First-principles data

| formula | symmetry | case | method | maximum atomic displacement in the host lattice [Å] |
|---|---|---|---|---|
| rhombohedral In7GaP4As4 | #160 | neutral P self-interstitial, 48-atom cell | r2SCAN | 0.781 |
| rhombohedral Co4NiCu | #146 | neutral C interstitial defect, 24-atom cell | r2SCAN | 0.128 |
| monoclinic Ag5Al7 | #6 | neutral C interstitial defect, 24-atom cell | r2SCAN | 0.308 |
| monoclinic TiCo2Se3 | #11 | neutral Li interstitial defect, 24-atom cell | r2SCAN+rVV10 | 0.124 |